Calculated properties

compound	space group	functional	remark	energy of mixing from In2GaAlO6 and Sc2GaAlO6 in the R3 structure [meV/atom]
ScInGaAlO6	R3	PW91	doubtful: it includes the strain energy of another functional's geometry	2.808